Calculated properties

| Formula | Space group | System | Method | Remark | Result |
|---|---|---|---|---|---|
| rhombohedral K2SrNb6Cl18(10-11) surface | #148 | outermost layer a half layer of Sr, subsurface Cl, from the bulk band edges | hybrid DFT (HSE06) | - | ionization energy 5.3 eV |
| zinc-blende ZnS | - | Mo diffusing interstitially, neutral | DFT (r2SCAN) | At the highest saddle the closed shell isn't the lowest electronic state; If the spin changes on the way, to 4 unpaired electrons, the barrier in r2SCAN could be as low as 0.73 eV; If the spin changes on the way, to 4 unpaired electrons, the barrier in HSE06 could be as low as 0.77 eV; If the spin changes on the way, to 2 unpaired electrons, the barrier in r2SCAN in the smaller cell could be as low as 1.20 eV | migration barrier (in all three dimensions) 1.91 eV |
| MoSi2-type Ti2Zn | I4/mmm | (103) surface, ending in Ti2Zn over Ti2Zn | DFT (r2SCAN) | - | surface energy 2.0 J/m2 |
| monoclinic CuInP2S6 | #9 | - | hybrid DFT (HSE06) | - | theoretical layer band gap 2.84 eV |
| TiRe | Pm-3m | dilute Cu solute | DFT (r2SCAN) | it replaces Re; with a chemical potential of -0.52 eV for the replaced atom | heat of solution from its element -0.10 eV |
| orthorhombic HgBeS2 | #33 | Hg-on-S antisite defect (Hg_S), 4a site at (0.11, 0.16, 0.6) | hybrid DFT (HSE06) | further charges may be stable | transition level above valence band (+2/+1) 2.00 eV; transition level below conduction band (+2/+1) 0.57 eV; transition level above valence band (+1/0) 2.12 eV; transition level below conduction band (+1/0) 0.46 eV |
| chalcopyrite MgSnAs2 | - | H in an interstitial position (H_i) | r²SCAN+rVV10 with HSE06 band edges | - | transition level above valence band (+1/-1) 1.04 eV; transition level below conduction band (+1/-1) 0.26 eV |
| monoclinic BiSb3Te6 | #8 | Pm on the Bi site (Pm_Bi), at the chemical potential limit most favorable to the defect | r²SCAN+rVV10 with HSE06 band edges | - | formation energy with Fermi level at valence band top (charge 0) 0.75 eV |